First-principles data

the gas-phase reaction Hf(NEt2)(OMe)3 → Hf(NHEt)(OMe)3 + C2H4 / PBE0-D3(BJ) (remark: not checked against measurements) / reaction enthalpy at 298 K 90.0 kJ/mol / ΔS of reaction at T = 298 K and p = 1 bar 162 J/(mol K)
the gas-phase reaction CH3OH → CH2OH + H / ωB97M-V//PBE0-D3(BJ) (remark: not checked against measurements) / reaction enthalpy at 298 K 398.3 kJ/mol
gas-phase reaction TaBr5 + SiH4 → TaHBr4 + SiH3Br / CCSD(T)//PBE0-D3(BJ) (remark: not checked against measurements) / reaction enthalpy at 298 K 35.0 kJ/mol
gas-phase silylation Ni(CH2CHCH2)Cp + SiH4 → Ni(SiH3)Cp + CH3CHCH2 / PW6B95-D3(BJ)//ωB97X-D3(BJ) (remark: not checked against measurements) / enthalpy of reaction at 298 K 61.4 kJ/mol
bimolecular gas-phase exchange SiH2I2 + Al(CH3)3 → SiHI2CH3 + AlH(CH3)2 / PBE0-D3(BJ)//ωB97X-D3(BJ) (remark: not checked against measurements) / enthalpy of reaction at 298 K -13.0 kJ/mol
the gas-phase silylation MoCl4 + SiH4 → Mo(SiH3)Cl3 + HCl / CCSD(T)//ωB97X-D3(BJ) (remark: not checked against measurements) / enthalpy of reaction at 298 K 72.1 kJ/mol
the gas-phase silylation TiCl4 + SiHCl3 → Ti(SiCl3)Cl3 + HCl / ωB97M-V//ωB97X-D3(BJ) (remark: not checked against measurements) / enthalpy of reaction at 298 K 145.9 kJ/mol / reaction Gibbs free energy (T = 100 °C, p = 1 bar) 150.4 kJ/mol / reaction Gibbs free energy (T = 200 °C, p = 1 bar) 153.1 kJ/mol / reaction Gibbs free energy (T = 300 °C, p = 1 bar) 156.0 kJ/mol / reaction Gibbs free energy (T = 400 °C, p = 1 bar) 159.0 kJ/mol
silyl-transfer reaction HfCl4 + SiHCl3 → Hf(SiCl3)Cl3 + HCl in the gas phase / r²SCAN-D4//ωB97X-D3(BJ) (remark: not checked against measurements) / enthalpy of reaction at 298 K 196.8 kJ/mol
gas-phase oxidative addition Cu(hfac) + SiH4 → CuH(SiH3)(hfac), hfac: hexafluoroacetylacetonate / ωB97M-V//ωB97X-D3(BJ) (remark: this method missed its lab check on transition metals' reaction enthalpies; a species has a lower, rearranged form; a species is a high-lying triplet, not what would really form) / enthalpy of reaction at 298 K 214.8 kJ/mol / reaction Gibbs free energy (T = 100 °C, p = 1 bar) 254.9 kJ/mol / reaction Gibbs free energy (T = 200 °C, p = 1 bar) 266.1 kJ/mol / reaction Gibbs free energy (T = 300 °C, p = 1 bar) 277.1 kJ/mol / reaction Gibbs free energy (T = 400 °C, p = 1 bar) 287.9 kJ/mol
bimolecular gas-phase exchange SiH2Cl2 + Zn(C2H5)2 → SiHCl2CH2CH3 + ZnH(C2H5) / PBE0-D3(BJ)//ωB97X-D3(BJ) (remark: not checked against measurements) / enthalpy of reaction at 298 K -44.5 kJ/mol
silyl-transfer reaction WF6 + SiHCl3 → W(SiCl3)F5 + HF in the gas phase / PBE0-D3(BJ)//ωB97X-D3(BJ) (remark: not checked against measurements) / enthalpy of reaction at 298 K 159.1 kJ/mol
gas-phase reaction SiH3CH3 → CH4 + SiH2 / ωB97M-V//PBE0-D3(BJ) (remark: not checked against measurements) / reaction enthalpy at 298 K 218.6 kJ/mol
the gas-phase reaction GeH4 + HF → GeH3F + H2 / ωB97M(2)//PBE0-D3(BJ) / reaction enthalpy at 298 K -37.8 kJ/mol
gas-phase reaction Si(OCH3)3(CH2CH2CH3) + SiH(OSiH3)3 → SiH(OCH3)2(CH2CH2CH3) + Si(OCH3)(OSiH3)3, second reactant: a molecular model of a hydride; surface modeled: silica / ωB97M-V//ωB97X-D3(BJ) (remark: not checked against measurements) / enthalpy of reaction at 298 K 1.8 kJ/mol / reaction Gibbs free energy (T = 100 °C, p = 1 bar) -6.2 kJ/mol / reaction Gibbs free energy (T = 200 °C, p = 1 bar) -7.9 kJ/mol / reaction Gibbs free energy (T = 300 °C, p = 1 bar) -9.5 kJ/mol / reaction Gibbs free energy (T = 400 °C, p = 1 bar) -11.1 kJ/mol
the gas-phase reaction CH3CH2CH2CH2CH3 → CH3CH2CH2CHCH2 + H2 / RPBE//PBE0-D3(BJ) (remark: not checked against measurements) / reaction enthalpy at 298 K 110.7 kJ/mol
gas-phase reaction Al(CH2CHCH2)Cl2 → AlCl2 + CH2CHCH2 / optB88-vdW//PBE0-D3(BJ) (remark: not checked against measurements) / reaction enthalpy at 298 K 249.6 kJ/mol